Task: estimate the an optimally tuned hybrid (PBE-based) result for cubic lanthanum oxide (space group Ia-3).
Answer: tuned share of exact exchange at short range 23.5 % and spread of the Wannier function that it's tuned on 1.49 Å²

Task: estimate the an optimally tuned hybrid (PBE-based) result for Zr3SnO8 (space group P2).
Answer: tuned share of exact exchange at short range 24.8 % and spread of the Wannier function that it's tuned on 1.06 Å²

Task: estimate the an optimally tuned hybrid (PBE-based) result for Cs2SnSe3 (space group C2/m).
Answer: tuned share of exact exchange at short range 36.6 % and spread of the Wannier function that it's tuned on 2.71 Å²

Q: What does an optimally tuned hybrid (PBE-based) give for Sr2CdAs2 (space group Cmc21)?
A: The tuned share of exact exchange at short range is 27.1 % and the spread of the Wannier function that it's tuned on is 3.54 Å².

Q: What does an optimally tuned hybrid (PBE-based) give for SrCaSi (space group Pnma)?
A: The tuned share of exact exchange at short range is 14.8 % and the spread of the Wannier function that it's tuned on is 5.16 Å².

Q: What does an optimally tuned hybrid (PBE-based) give for Ag2ZnGeTe4 (space group I-4)?
A: The tuned share of exact exchange at short range is 30.5 % and the spread of the Wannier function that it's tuned on is 3.17 Å².

Q: What does an optimally tuned hybrid (PBE-based) give for Sr3Si2As4 (space group C2/c)?
A: The tuned share of exact exchange at short range is 29.2 % and the spread of the Wannier function that it's tuned on is 3.52 Å².

Q: What does an optimally tuned hybrid (PBE-based) give for ordered Mg0.5Cd0.5Se (space group P-4m2)?
A: The tuned share of exact exchange at short range is 37.5 % and the spread of the Wannier function that it's tuned on is 2.71 Å².

Q: What does an optimally tuned hybrid (PBE-based) give for gallium arsenide?
A: The tuned share of exact exchange at short range is 25.2 % and the spread of the Wannier function that it's tuned on is 3.46 Å².

Q: What does an optimally tuned hybrid (PBE-based) give for In2SiS3 (space group P-1)?
A: The tuned share of exact exchange at short range is 38.4 % and the spread of the Wannier function that it's tuned on is 3.07 Å².

Q: What does an optimally tuned hybrid (PBE-based) give for ordered CuIn0.5Al0.5Se1.5S0.5 (space group P1)?
A: The tuned share of exact exchange at short range is 26.1 % and the spread of the Wannier function that it's tuned on is 4.30 Å².

Task: estimate the an optimally tuned hybrid (PBE-based) result for tristrontium aluminate (space group I4/mmm).
Answer: tuned share of exact exchange at short range 30.6 % and spread of the Wannier function that it's tuned on 1.21 Å²

Q: What does an optimally tuned hybrid (PBE-based) give for K3W2N5 (space group I41)?
A: The tuned share of exact exchange at short range is 17.8 % and the spread of the Wannier function that it's tuned on is 1.82 Å².

Task: estimate the an optimally tuned hybrid (PBE-based) result for ZrSnO4 (space group Cmmm).
Answer: tuned share of exact exchange at short range 25.2 % and spread of the Wannier function that it's tuned on 0.95 Å²

Task: estimate the an optimally tuned hybrid (PBE-based) result for LaZn2PN4 (space group I-42m).
Answer: tuned share of exact exchange at short range 20.0 % and spread of the Wannier function that it's tuned on 1.89 Å²

Q: What does an optimally tuned hybrid (PBE-based) give for PbSb2O6-type calcium metaantimonate?
A: The tuned share of exact exchange at short range is 26.5 % and the spread of the Wannier function that it's tuned on is 0.93 Å².

Q: What does an optimally tuned hybrid (PBE-based) give for AsPO5 (space group P212121)?
A: The tuned share of exact exchange at short range is 27.5 % and the spread of the Wannier function that it's tuned on is 0.83 Å².

Q: What does an optimally tuned hybrid (PBE-based) give for chalcopyrite copper gallium telluride?
A: The tuned share of exact exchange at short range is 27.6 % and the spread of the Wannier function that it's tuned on is 7.41 Å².

Task: estimate the an optimally tuned hybrid (PBE-based) result for SnSeS (space group P21/c).
Answer: tuned share of exact exchange at short range 30.4 % and spread of the Wannier function that it's tuned on 2.34 Å²

Task: estimate the an optimally tuned hybrid (PBE-based) result for KTl2BS3 (space group P21/m).
Answer: tuned share of exact exchange at short range 26.7 % and spread of the Wannier function that it's tuned on 4.79 Å²

Task: estimate the an optimally tuned hybrid (PBE-based) result for ordered Ba1.5Sr0.5SnO3 (space group P-3m1).
Answer: tuned share of exact exchange at short range 23.8 % and spread of the Wannier function that it's tuned on 3.64 Å²

Task: estimate the an optimally tuned hybrid (PBE-based) result for LaIn3S6 (space group P21/m).
Answer: tuned share of exact exchange at short range 24.2 % and spread of the Wannier function that it's tuned on 2.40 Å²

Q: What does an optimally tuned hybrid (PBE-based) give for pyrite-type MgSe2 (space group Pa-3)?
A: The tuned share of exact exchange at short range is 34.1 % and the spread of the Wannier function that it's tuned on is 2.28 Å².

Q: What does an optimally tuned hybrid (PBE-based) give for sodium hexafluorobismuthate (space group R-3)?
A: The tuned share of exact exchange at short range is 37.8 % and the spread of the Wannier function that it's tuned on is 0.85 Å².

Q: What does an optimally tuned hybrid (PBE-based) give for cesium zirconium chloride (space group Fm-3m)?
A: The tuned share of exact exchange at short range is 43.2 % and the spread of the Wannier function that it's tuned on is 1.87 Å².

Task: estimate the an optimally tuned hybrid (PBE-based) result for Ca2CdAs2 (space group Cmc21).
Answer: tuned share of exact exchange at short range 26.9 % and spread of the Wannier function that it's tuned on 3.35 Å²

Q: What does an optimally tuned hybrid (PBE-based) give for KCuO (space group I4/mmm)?
A: The tuned share of exact exchange at short range is 25.4 % and the spread of the Wannier function that it's tuned on is 1.87 Å².

Q: What does an optimally tuned hybrid (PBE-based) give for YSeCl (space group Pmmn)?
A: The tuned share of exact exchange at short range is 35.0 % and the spread of the Wannier function that it's tuned on is 2.54 Å².

Q: What does an optimally tuned hybrid (PBE-based) give for dimorphite (tetraarsenic trisulfide)?
A: The tuned share of exact exchange at short range is 33.5 % and the spread of the Wannier function that it's tuned on is 4.23 Å².

Task: estimate the an optimally tuned hybrid (PBE-based) result for Al2SeS2 (space group I41md).
Answer: tuned share of exact exchange at short range 41.5 % and spread of the Wannier function that it's tuned on 2.23 Å²

Q: What does an optimally tuned hybrid (PBE-based) give for AgCuAl2Te4 (space group I-4)?
A: The tuned share of exact exchange at short range is 34.0 % and the spread of the Wannier function that it's tuned on is 3.25 Å².

Task: estimate the an optimally tuned hybrid (PBE-based) result for SrMg2V2O8 (space group I41cd).
Answer: tuned share of exact exchange at short range 23.4 % and spread of the Wannier function that it's tuned on 1.11 Å²